compound; symmetry; functional; remark; E_form [eV/atom]
KHfCl3; P63/mmc; GGA-PBEsol; -; -1.57
CaYCu2Ge2; P-3m1; r2SCAN meta-GGA; -; -0.65
tetragonal BiCoLa3; No. 140; MACE-MPA-0 (machine-learned potential); doubtful; -0.52
rhombohedral ZnMgSSe; No. 160; GGA-PBEsol; -; -1.03
tetragonal PdLaGeN; No. 129; DFT-LDA; doubtful: it includes the strain energy of another functional's geometry; -1.09
monoclinic Fe4La4Si3Ge5; No. 8; BEEF-vdW; doubtful: it includes the strain energy of another functional's geometry; -0.56
orthorhombic SnAg2SeTe2; No. 36; HSE06 hybrid DFT; -; -0.24
tetragonal Ni12TiSb3; No. 123; SevenNet-l3i5 (machine-learned potential); -; -0.26
rhombohedral Ge5S2Se2Te; No. 160; r²SCAN+SOC; doubtful: it includes the strain energy of another functional's geometry; -0.13
rhombohedral Pb4S2SeTe; No. 166; SOGGA; doubtful: it includes the strain energy of another functional's geometry; -0.45
trigonal NiPd2Sb6; No. 162; SCAN+rVV10; doubtful: it includes the strain energy of another functional's geometry; -0.27
Ga3PAsSb; Cm; r2SCAN meta-GGA; -; -0.34